First-principles data

[r2SCAN meta-GGA] S substituting for Al at the coincidence interface of Al3Sc(111) with N-terminated TiN(111), A = 0.87 nm² per solute, coincidence lattice of 1:4 surface meshes, azimuthal rotation 0°, TiN strained by -3.4% and -3.4% (remark: not checked against measurements; an idealized interface, with no sites tried inside the TiN; the conductor would break within itself first): bulk-to-free-surface segregation energy of a substitutional solute, bulk Al3Sc to Al3Sc fracture surface (negative ⇒ segregation favoured) = -1.95 eV